AlCrF5 [P-1]; r2SCAN+U; max. atomic moment 2.94 μB; saturation magnetization 0.00 T
B1 RbBr; G0W0 with spin-orbit coupling; theoretical bandgap energy 7.24 eV; vs observed: band gap = 7.7 eV (single crystal)
MgMnF₄ [No. 30]; r2SCAN+U+rVV10; atomic volume 11.7 A^3/atom
TlLa₂MnS₅ [No. 140]; r2SCAN; atomic volume 24.7 A^3/atom
KV₄O₈ [No. 12]; r2SCAN+U; theoretical minimum direct band gap 0.52 eV
layered LiVO₂, double counting: following, kelvin: 600; PBEsol+DMFT at 600 K; magnetic-ion contribution to the states at the poorer edge of that gap 87 %
HgVF₄ [No. 12]; r2SCAN+U; atomic volume 29.8 A^3/atom
Ti3Co2In3 [P-62m]; r2SCAN; atomic volume 16.6 A^3/atom